First-principles data

Formula, Space group, System, Functional, "Highest power factor over relaxation time (with a coefficient of at least 100 microvolt per K, 300 K) [×10¹⁰ W/(m K² s)]", "Highest power factor over relaxation time (with a coefficient of at least 100 microvolt per K, 600 K) [×10¹⁰ W/(m K² s)]", "Highest power factor over relaxation time (with a coefficient of at least 100 microvolt per K, 900 K) [×10¹⁰ W/(m K² s)]"
ordered Mg0.5Zn0.5Te, P-4m2, conduction electrons, r²SCAN + spin-orbit coupling, 1.7, 14, 34